1. Ba3As14(010) [P21/c]/CdBr2(0001) [P63mc] [4H polytype]: r²SCAN+rVV10 work of separation per unit area 0.05 J/m^2, minimum interfacial distance 3.32 Å, interface dipole (ID) 0.76 eV
2. (001)-oriented TiSi contact on (111)-oriented silicon, with aluminum substituted for silicon at the interface, 1.95×10¹⁴ per cm²: DFT-HSE06 (remark: a nearly equal site gives another shift; an idealized interface; the same calculation in r2SCAN failed its lab check) electron barrier change due to interface doping, Φ_Bn(doped) − Φ_Bn(clean) 0.47 eV
3. CuInP2Se6 (2L): r²SCAN+rVV10 layer-breathing force constant per unit area (K_z) 54.2 GPa/nm, shear-mode force constant per unit area 16.1 GPa/nm, interlayer gap between outermost atomic planes 3.248 Å
4. YSi2(001) [I41/amd]/CaTe(100) [Fm-3m] interface: r²SCAN+rVV10 with HSE06 band edges (remark: this method failed a lab check: a barrier's change between two metals on one substrate) Schottky barrier height for electrons 1.35 eV, Schottky barrier height for holes 0.67 eV